Simulation summary

PBEsol run on ScRh4Ga3 [R-3m] finished: energy of formation = -0.86 eV per atom
rev-vdW-DF2 run on CdIn2S4 [R3m] finished: energy of formation = -0.60 eV per atom
SevenNet-l3i5 (machine-learned potential) run on Pt2PdFe3 [P3m1] finished: energy of formation = 0.11 eV per atom
LAK run on TeAsI [C2] (remark: doubtful: it includes the strain energy of another functional's geometry) finished: energy of formation = -0.04 eV per atom